DFT results

| Compound | Space group | experimental value | Theory | Remark | Calculated band gap [eV] |
|---|---|---|---|---|---|
| BaBePuN3 | P21/m | - | r²SCAN | - | 0.00 |
| C12H14Cl4N2Pt | P-1 | - | r2SCAN+rVV10 | - | 2.19 |
| TlVBr4 | C2/m | - | HSE | - | 1.95 |
| Ag2PS3 | P21/c | - | HSE | - | 2.99 |
| RbBa(NH2)3 | C2/c | - | HSE | - | 3.47 |
| Ti6Rh5Pd | Immm | - | r²SCAN | - | 0.00 |
| Rb3DyTm2Te6 | C2/m | - | HSE | 4f levels left out | 1.97 |
| K6AmO6 | R-3 | - | r²SCAN | - | 0.50 |
| CsSrNbO4 | P21/m | - | HSE | - | 5.67 |
| TiFe2Pt9 | P4/mmm | - | r²SCAN | - | 0.00 |
| Zn2(O2)F4 | Cm | - | HSE | - | 4.55 |
| barium orthoarsenate | R-3m | - | HSE | - | 6.28 |
| FePtBr6 | C2/c | - | HSE | - | 1.99 |
| Ca(O2)Cl2 | C2/m | - | HSE | - | 5.05 |
| CuGa5S8 | P-42m | CuGa5S8 (amorphous): band gap = 2.0 eV (film, spray pyrolysis) | HSE | - | 2.22 |
| ZnGaCr4Se8 | F-43m | - | HSE | - | 0.00 |
| Zr3Ni4Bi4 | I-42m | - | HSE | - | 0.65 |
| Ca2CoTaO6 | P21/m | - | HSE | - | 3.10 |
| Cs2HoTmO4 | P-3m1 | - | HSE | 4f levels left out | 4.14 |
| C13H7Cl2N2O2 | P-1 | - | HSE | - | 2.10 |
| NaY(SeO3)2 | Pna21 | - | HSE | - | 5.69 |
| Cs2RbGaBr4 | Imma | - | HSE | - | 4.16 |
| Ca2MnP2 | Ibam | - | HSE | - | 1.96 |
| KMgAlCl6 | P-31c | - | HSE | - | 6.65 |